Computed values

crystal; symmetry; method; computed separation of the self-trapped hole level from the CBM (any SOC correction included in the gap) [eV]
Sn2MgF9; P-1, No. 2; derived from HSE06, and from the study of self-trapping (r2SCAN, with the carrier's self-interaction removed), with any spin-orbit correction; 1.73
CaNa7Si8O7N9; P1, No. 1; derived from HSE06, and from the study of self-trapping (r2SCAN+rVV10, with the carrier's self-interaction removed), with any spin-orbit correction; 2.64
Ta2Ba3O8; R-3m, No. 166; derived from HSE06, and from the study of self-trapping (r2SCAN, with the carrier's self-interaction removed), with any spin-orbit correction; 3.07
K3AgMg4(AsO4)2(PO4)2·4H2O; P1, No. 1; derived from HSE06, and from the study of self-trapping (r2SCAN, with the carrier's self-interaction removed), with any spin-orbit correction; 1.98
Al2AgNaF8; Amm2, No. 38; derived from HSE06, and from the study of self-trapping (r2SCAN, with the carrier's self-interaction removed), with any spin-orbit correction; 1.64
CaK4Si2Se2S4; C2, No. 5; derived from HSE06, and from the study of self-trapping (r2SCAN, with the carrier's self-interaction removed), with any spin-orbit correction; 3.03
Na6(BO4)(BO3); P-1; derived from HSE06, and from the study of self-trapping (r2SCAN, with the carrier's self-interaction removed), with any spin-orbit correction; 1.77
N3H12KSn4F12; P1, No. 1; derived from HSE06, and from the study of self-trapping (r2SCAN+rVV10, with the carrier's self-interaction removed), with any spin-orbit correction; 1.33